Crystal; System; Method; Result
gaseous GeCl4; name: germanium tetrachloride; ωB97X-D3(BJ); "Hirshfeld partial charge on germanium 0.42 e; Hirshfeld (stockholder) charge of each Cl atom -0.10 e"
gaseous GeCl3(dmae)⁻; doublet, rearranged, anion of: trichloro(2-dimethylaminoethoxy)germane; ωB97X-D3(BJ); "Hirshfeld partial charge on germanium 0.30 e; lowest Hirshfeld partial charge on any Cl atom -0.35 e; most positive Hirshfeld charge on a single Cl atom -0.29 e; integrated spin density on the Ge atom (Hirshfeld partitioning) 0.43; lowest Hirshfeld spin population (Nα − Nβ) on one Cl atom 0.09; maximum Hirshfeld spin population on a single Cl atom 0.19"
gaseous GeH2(thf); name: dihydrido(tetrahydrofuran)germanium; ωB97X-D3(BJ); "Hirshfeld partial charge on germanium 0.00 e; algebraically smallest Hirshfeld (stockholder) charge on one hydrogen atom bound solely to the central germanium -0.13 e; highest Hirshfeld (stockholder) charge on a single-atom hydrogen ligand of the germanium center -0.12 e; Hirshfeld charge on the tetrahydrofuran ligand 0.25 e"
gaseous GeEt2Cl2⁻; doublet, anion of: dichlorodiethylgermane; ωB97X-D3(BJ); "Hirshfeld partial charge on germanium 0.22 e; Hirshfeld charge per ethyl ligand -0.20 e; Hirshfeld (stockholder) charge of each Cl atom -0.41 e; integrated spin density on the Ge atom (Hirshfeld partitioning) 0.55; Hirshfeld spin population on each ethyl ligand 0.08; Hirshfeld spin on each Cl 0.15"
gaseous GeMe2(OMe)⁻; singlet, anion of: methoxodimethylgermanium; ωB97X-D3(BJ); "Hirshfeld partial charge on germanium -0.05 e; least positive Hirshfeld group charge among the methyl ligands -0.28 e; highest signed partial charge on one Me ligand (Hirshfeld partitioning) -0.27 e; Hirshfeld fragment charge of CH3O -0.40 e"
gaseous GeF4(thf)⁺; doublet, in loosely held pieces, cation of: tetrafluoro(tetrahydrofuran)germanium; ωB97X-D3(BJ); "Hirshfeld partial charge on germanium 0.79 e; lowest Hirshfeld partial charge on any F atom -0.20 e; most positive Hirshfeld charge on a single F atom -0.17 e; integrated spin density on the Ge atom (Hirshfeld partitioning) 0.00; Hirshfeld spin on each F 0.00"
gaseous Ge(SiH3)4⁻; doublet, anion of: tetrakis(silyl)germane; ωB97X-D3(BJ); "Hirshfeld partial charge on germanium -0.16 e; least positive Hirshfeld charge on one silyl ligand -0.26 e; most positive Hirshfeld charge on one silyl ligand -0.16 e; integrated spin density on the Ge atom (Hirshfeld partitioning) 0.27; lowest Hirshfeld spin population on one silyl ligand 0.03; highest Hirshfeld spin population on one silyl ligand 0.34"
gaseous GeH2(OMe)⁻; singlet, anion of: dihydrido(methoxo)germanium; ωB97X-D3(BJ); "Hirshfeld partial charge on germanium -0.22 e; Hirshfeld partial charge of each terminal H ligand at the Ge center -0.17 e; Hirshfeld fragment charge of CH3O -0.43 e"